crystal; symmetry; system; method; remark; result
orthorhombic zirconium disilicide (ZrSi₂); Cmcm; point defect Mgᵢ; r2SCAN meta-GGA; not checked against measurements; heat of solution of Mg from bulk magnesium 3.25 eV
tetragonal copper dialuminide (CuAl₂); I4/mcm; point defect Y_Al; PBEsol on r2SCAN geometries; not checked against measurements; heat of solution of yttrium (references: bulk Y and bulk Al) -0.53 eV
excess Na atom in non-crystalline ZrB₂; -; seeded in the largest open-volume sites and relaxed, site-averaged; RPBE on r2SCAN geometries; "not checked against measurements; a learned potential made the glass"; incorporation energy with respect to bulk Na 2.27 eV
hexagonal pentatitanium trisilicide (Ti₅Si₃); P6₃/mcm; point defect Os_Si; optB86b-vdW on r2SCAN geometries; not checked against measurements; heat of solution of osmium (references: bulk Os and bulk Si) 1.77 eV
cubic rhodium aluminide (RhAl); Pm3̄m; point defect Pd_Rh, element-rich limits at μi = μi(pure element) or where a vacancy formation energy reaches zero, other compounds neglected; RPBE on r2SCAN geometries; not checked against measurements; "heat of solution of bulk palladium at the Rh-rich limit 0.50 eV; heat of solution of bulk palladium at the Al-rich limit -1.08 eV"
cubic AlMo₃; Pm3̄n; point defect Na_Al, element-rich limits at μi = μi(pure element) or where a vacancy formation energy reaches zero, other compounds neglected; r2SCAN meta-GGA; not checked against measurements; "heat of solution of bulk sodium at the Mo-rich limit 3.64 eV; heat of solution of bulk sodium at the Al-rich limit 4.67 eV"
titanium interstitial in hydrogenated silicon nitride glass (SiN:H), 20 at.% hydrogen; -; for q = 0, averaged over cells with only the lowest-energy site of each counted; HSE06 on r2SCAN geometries; "not checked against measurements; the glass is a bond-switching model; this method may prefer other sites"; solution energy relative to a free Ti atom -4.80 eV
tetragonal ditungsten nitride (W₂N); I4₁/amd; point defect Fe_W; PBEsol on r2SCAN geometries; "not checked against measurements; the host's order may not be its lowest"; heat of solution of iron (references: bulk Fe and bulk W) -0.09 eV
orthorhombic iridium monosilicide (IrSi); Pnma; argon trapped by the silicon vacancy, Ar coordinated by 6 Ir and 2 Si, vacancy formation energy included, Ar referenced to Ar gas and removed Si to elemental Si; PBEsol on rescaled r2SCAN geometries; not checked against measurements; "heat of solution without zero-point correction 8.21 eV; energy of dissolution (r2SCAN ZPVE included) 8.25 eV"
cubic platinum dialuminide (PtAl₂); Fm3̄m; point defect La_Pt; optB86b-vdW on r2SCAN geometries; not checked against measurements; heat of solution of lanthanum (references: bulk La and bulk Pt) 3.67 eV
trigonal ditungsten carbide (W₂C); P3̄1m; point defect Cr_W, element-rich limits at μi = μi(pure element) or where a vacancy formation energy reaches zero, other compounds neglected; PBEsol on r2SCAN geometries; not checked against measurements; "heat of solution of bulk chromium at the W-rich limit 0.06 eV; heat of solution of bulk chromium at the C-rich limit -0.04 eV"
cubic trimolybdenum silicide (Mo₃Si); Pm3̄n; point defect Ru_Mo, element-rich limits at μi = μi(pure element) or where a vacancy formation energy reaches zero, other compounds neglected; optB86b-vdW on r2SCAN geometries; not checked against measurements; "heat of solution of bulk ruthenium at the Mo-rich limit 0.55 eV; heat of solution of bulk ruthenium at the Si-rich limit 0.15 eV"